crystal, case, functional, remark, result
"initially bare Cu(100), after adsorbing 15.8 S per nm²", "reaction H2S(g) → S(surface) + H2(g), 1.01 nm² cell", RPBE//r2SCAN+rVV10, "r2SCAN+rVV10 missed its lab check; a rebuilt layer, which a real surface needn't reach", "coverage-averaged reaction energy, 0 → this coverage -0.30 eV"
"Br-covered buckled-dimer Si0.5Ge0.5(100)-p(2×2) (9.8 Br per nm², starting from the bare surface)", "reaction 1/2 Br2(g) → Br(surface), periodic surface cell, 1.23 nm² in area", (RPA+rSE)@PBEsol//r2SCAN+rVV10, "r2SCAN+rVV10 missed its lab check on metals; a rebuilt layer, which a real surface needn't reach; one random arrangement of the alloy", "coverage-averaged reaction energy, 0 → this coverage -1.75 eV"
"initially bare rutile SnO2(110), after replacing 4.7 O per nm² by S", "reaction O(surface) + 1/2 S2(g) → S(surface) + 1/2 O2(g), periodic surface cell, 1.29 nm² in area", rev-vdW-DF2//r2SCAN+rVV10, not checked against measurements; sensitive to the slab's thickness, "coverage-averaged reaction energy, 0 → this coverage 1.09 eV"
"Br-for-OH exchanged AlN(10-10) at 4.3 per nm², with one OH on each top Al and one H on each top N before the exchange", "reaction OH(surface) + 1/2 Br2(g) → Br(surface) + 1/2 O2(g) + 1/2 H2(g), periodic surface cell, 0.93 nm² in area", r2SCAN+rVV10, not checked against measurements; the starting surface has a lower form, "coverage-averaged reaction energy, 0 → this coverage 1.96 eV"
"cubic-phase TaN (100) surface, bare before adsorption, with 7.8 × 10¹⁴ H atoms/cm² adsorbed", "reaction 1/2 H2(g) → H(surface), periodic surface cell, 0.77 nm² in area", RPBE//r2SCAN+rVV10, "not checked against measurements; a rebuilt layer, which a real surface needn't reach; r2SCAN+rVV10's magnetism here may be an artefact; the starting surface has a lower form", mean energy of reaction for raising the coverage from 5.2 per nm² to this value -0.47 eV
monolayer MoS2 with 2.9 × 10¹⁴ cm⁻² of adsorbed hydrogen, "reaction 1/2 H2(g) → H(surface), periodic surface cell, 1.40 nm² in area", RPBE//r2SCAN+rVV10, "not checked against measurements; a rebuilt layer, which a real surface needn't reach", "coverage-averaged reaction energy, 0 → this coverage 1.16 eV; mean energy of reaction for raising the coverage from 1.4 per nm² to this value 0.90 eV"
"initially bare Al(100), after adsorbing 6.3 I per nm²", "reaction 1/2 I2(g) → I(surface), 1.27 nm² cell", r2SCAN+rVV10, "this method missed its lab check; a rebuilt layer, which a real surface needn't reach", "coverage-averaged reaction energy, 0 → this coverage -1.59 eV; mean energy of reaction for raising the coverage from 3.1 per nm² to this value -1.61 eV"
"initially bare Nb(110), after adsorbing 4.3 N per nm²", "reaction N(g) → N(surface), 0.92 nm² cell", r2SCAN+rVV10, this method missed its lab check, "coverage-averaged reaction energy, 0 → this coverage -7.87 eV"